Computed values

We ran EAM (force field) on Pt6AgAu3Cu4 (space group P1) and found that its bulk modulus K is 209 GPa. When rhombohedral TlK2SbCl6 (space group R3, #146) is calculated with PBEsol+D3(BJ), the calculated maximum gap around the Fermi energy is 2.531 eV and the calculated energy of the lowest unoccupied state relative to the highest occupied state is 2.531 eV. We ran DFT-r2SCAN on the (001) surface of tetragonal SiSn (space group P4322, #95) (7.4 Å film, hydrogen-capped) and found that its electron affinity is 3.59 eV. We ran BEEF-vdW on a tin dopant on a hafnium site (site 5 of 5) in trigonal Hf5Se7Te3 (space group P3m1, #156) (1 in 15) (remark: doubtful: it includes the strain energy of another functional's geometry) and found that its ΔE_sub is 2.94 eV. We ran DFT-HSE06 on a neutral O interstitial in HfZrAg (space group P4/nmm) (24-atom cell) and found that its electronic density of states near the Fermi level (within about 0.4 eV) is 0.624 states/eV per atom. When the (101) surface of tetragonal Zn2RuSc2 (space group I4/mmm, #139) (12.6 Å film) is calculated with HSE12s, the electron work function is 3.14 eV. We ran DFT (LDA) on S substituting for O in delafossite AgAlO2 (space group R-3m) (1 in 26) (remark: doubtful: it includes the strain energy of another functional's geometry) and found that its ΔE_sub is 4.16 eV. When a neutral iridium vacancy in cubic AlCuPtIr (space group F-43m, #216) (32-atom cell) is calculated with DFT-PBEsol, the electronic density of states near the Fermi level (within about 0.4 eV) is 0.425 states/eV per atom. When a calcium dopant on a cadmium site in SnCdP2 chalcopyrite (1 in 8) is calculated with MACE-MPA-0 (machine-learned potential), the ΔE_sub is -1.10 eV. When the (11-20) surface of trigonal Ga2In2PSb3 (space group P3m1, #156) (4.3 Å film) is calculated with HISS+SOC, the electron affinity is 3.58 eV. We ran r²SCAN+D4+SOC on the (101) surface of tetragonal Sr2SbBr (space group I41/amd, #141) (17.5 Å film) and found that its calculated E_g is 1.40 eV. When a tungsten dopant on a cobalt site in B20 CoSi (1 in 16) is calculated with MS-PBEl (remark: doubtful: it includes the strain energy of another functional's geometry), the ΔE_sub is 2.47 eV. We ran PBEsol+D3(BJ)+SOC on trigonal Al4N2PAs (space group P3m1, #156) and found that its electronic density of states near the Fermi level (within about 0.4 eV) is 0.051 states/eV per atom. When tetragonal SnOs2W (space group P4/mmm, #123) is calculated with DFT-PBEsol, the a-axis length is 2.926 Å, the lattice parameter c is 7.362 Å, the crystal density is 18.00 g cm⁻³, the average nearest-neighbor distance is 2.735 Å and the mean interatomic distance between tin and its 8 nearest neighbouring atoms is 2.840 Å. We ran DFT (LDA) on the (100) surface of BaNiRuGe2 (space group I-4m2) (8.1 Å film) (remark: doubtful: it includes the strain energy of another functional's geometry) and found that its surface energy per unit area is 1.27 J/m². When NaAlSn2O6 (space group R3) is calculated with DFT-PBEsol, the ε_s is 10.7. We ran DFT-PBEsol on a nickel dopant on a vanadium site in cubic VLiRb2F6 (space group Fm-3m, #225) (1 in 4) (remark: doubtful: the average over energy may be far from the value at the Fermi level itself, and can even change the other way) and found that its electronic density of states near the Fermi level (within about 0.4 eV) is 0.331 states/eV per atom. We ran DFT-HSE06 on rhombohedral GaIn3AsSb3 (space group R3m, #160) (remark: doubtful: it includes the strain energy of another functional's geometry) and found that its E_f is -0.24 eV atom⁻¹. We ran DFT (LDA) on the (100) surface of K2NiF4-type Ca2SiO4 (space group I4/mmm, #139) (7.1 Å film) and found that its ionization energy is 4.19 eV. We ran r²SCAN+D3(BJ) on a sheet of NpI3 (space group Cmcm) (1 layer) and found that its electron affinity is 4.14 eV. We ran r²SCAN+rVV10 on the (110) surface of WPt5Zn4 (space group P4/mmm) (3.9 Å film) and found that its electronic density of states near the Fermi level (within about 0.2 eV) is 0.596 states/eV per atom. When the (111) surface of cubic Mg6Si2N (space group Fm-3m, #225) (14.6 Å film) is calculated with r²SCAN+rVV10, the electronic density of states near the Fermi level (within about 0.2 eV) is 0.233 states/eV per atom. We ran SevenNet-l3i5 (machine-learned potential) on a lead dopant on a lanthanum site in rhombohedral La2MgGeO6 (space group R-3, #148) (1 in 6) and found that its ΔE_sub is 6.97 eV. When the (100) surface of AuAg2In (space group I-4m2) (8.3 Å film) is calculated with r²SCAN+rVV10+SOC, the calculated E_g is 0.00 eV.